When CoFeB (space group Fmmm, no. 69) is calculated with DFT (PBE), the net spin moment is 1.00 μ_B/atom. We ran WC on NiMnCoFe (space group Pmmm, no. 47) (cell parameters taken from FeCoPtNi) and found that its net spin moment is 1.67 μ_B/atom. In the lab, unstrained NiMnCoFe (fcc, Fm-3m) shows a saturation moment per atom of 0.19 μB (as-cast, not at 0 K). We ran PW91 on NiPtMnCo2Fe5 (space group Pm, no. 6) and found that its net spin moment is 1.93 μ_B/atom. When FeCuC2O6 (space group R-3, no. 148) (cell parameters taken from MnFeC2O6) is calculated with r2SCAN+rVV10, the net spin moment is 0.50 μ_B/atom.